DFT results

Pd(AsF6)2 (space group #2), n-type conduction
functional: HSE06 + SOC
remark: The electrons are so heavy that they may hop rather than move in bands, which the calculation assumes
S (300 K, doping 1e+18 cm⁻³): -754 μV/K
S (300 K, doping 1e+19 cm⁻³): -555 μV/K
S (300 K, doping 1e+20 cm⁻³): -356 μV/K
S (300 K, doping 1e+21 cm⁻³): -155 μV/K

germanium selenide (space group #166), free holes
functional: HSE06 + SOC
S (300 K, doping 1e+18 cm⁻³): 292 μV/K
S (300 K, doping 1e+19 cm⁻³): 252 μV/K
S (300 K, doping 1e+20 cm⁻³): 82 μV/K

trigonal K1.5Na0.5SeO4, free holes
functional: r2SCAN + SOC
remark: The holes are so heavy that they may hop rather than move in bands, which the calculation assumes
S (300 K, doping 1e+18 cm⁻³): 818 μV/K
S (300 K, doping 1e+19 cm⁻³): 620 μV/K
S (300 K, doping 1e+20 cm⁻³): 422 μV/K
S (300 K, doping 1e+21 cm⁻³): 224 μV/K

K2SiAs2 (space group #72), n-type conduction
functional: HSE06 + SOC
S (300 K, doping 1e+18 cm⁻³): -536 μV/K
S (300 K, doping 1e+19 cm⁻³): -340 μV/K
S (300 K, doping 1e+20 cm⁻³): -158 μV/K
S (300 K, doping 1e+21 cm⁻³): -52 μV/K

AgTaS3 (space group #63), free holes
functional: r2SCAN + SOC
remark: The undoped crystal's own electrons and holes change the coefficient by 10 μV/K or more up to 10¹⁹ per cm³ at 300 K, up to 10²⁰ at 600 K and up to 10²⁰ at 900 K, and the second set's often at heavier doping and lower temperature too. Those values hang on the gap, and on giving electrons and holes the same relaxation time. r2SCAN usually makes a gap too narrow. HSE06 gives these bands a gap of 0.41 eV
S (300 K, doping 1e+18 cm⁻³): 44 μV/K
S (300 K, doping 1e+19 cm⁻³): 128 μV/K
S (300 K, doping 1e+20 cm⁻³): 79 μV/K
S (300 K, doping 1e+21 cm⁻³): 25 μV/K

Ge3F8 (space group #14), free holes
functional: HSE06 + SOC
S (300 K, doping 1e+18 cm⁻³): 662 μV/K
S (300 K, doping 1e+19 cm⁻³): 464 μV/K
S (300 K, doping 1e+20 cm⁻³): 267 μV/K
S (300 K, doping 1e+21 cm⁻³): 91 μV/K

Mg6ZrO8 (space group #225), free holes
functional: r2SCAN + SOC
S (300 K, doping 1e+18 cm⁻³): 806 μV/K
S (300 K, doping 1e+19 cm⁻³): 608 μV/K
S (300 K, doping 1e+20 cm⁻³): 409 μV/K
S (300 K, doping 1e+21 cm⁻³): 211 μV/K

Ba3CaGe2O6 (space group P-3m1), electrons
functional: r2SCAN + SOC
S (300 K, doping 1e+18 cm⁻³): -600 μV/K
S (300 K, doping 1e+19 cm⁻³): -403 μV/K
S (300 K, doping 1e+20 cm⁻³): -220 μV/K
S (300 K, doping 1e+21 cm⁻³): -84 μV/K

SrGaGeH (space group P3m1), holes
functional: r2SCAN + SOC
remark: The undoped crystal's own electrons and holes change the coefficient by 10 μV/K or more up to 10¹⁸ per cm³ at 900 K, and the second set's often at heavier doping and lower temperature too. Those values hang on the gap, and on giving electrons and holes the same relaxation time. r2SCAN usually makes a gap too narrow. HSE06 gives these bands a gap of 0.97 eV
S (300 K, doping 1e+18 cm⁻³): 408 μV/K
S (300 K, doping 1e+19 cm⁻³): 222 μV/K
S (300 K, doping 1e+20 cm⁻³): 87 μV/K
S (300 K, doping 1e+21 cm⁻³): 32 μV/K

La3BiO6 (space group #148), n-type conduction
functional: r2SCAN + SOC
remark: The electrons are so heavy that they may hop rather than move in bands, which the calculation assumes
S (300 K, doping 1e+18 cm⁻³): -729 μV/K
S (300 K, doping 1e+19 cm⁻³): -531 μV/K
S (300 K, doping 1e+20 cm⁻³): -332 μV/K
S (300 K, doping 1e+21 cm⁻³): -130 μV/K

HgGa4P4Se (space group #160), free holes
functional: HSE06 + SOC
S (300 K, doping 1e+18 cm⁻³): 435 μV/K
S (300 K, doping 1e+19 cm⁻³): 240 μV/K
S (300 K, doping 1e+20 cm⁻³): 75 μV/K
S (300 K, doping 1e+21 cm⁻³): 33 μV/K

Na4P2S6 (space group C2/m), holes
functional: r2SCAN + SOC
S (300 K, doping 1e+18 cm⁻³): 624 μV/K
S (300 K, doping 1e+19 cm⁻³): 426 μV/K
S (300 K, doping 1e+20 cm⁻³): 234 μV/K
S (300 K, doping 1e+21 cm⁻³): 75 μV/K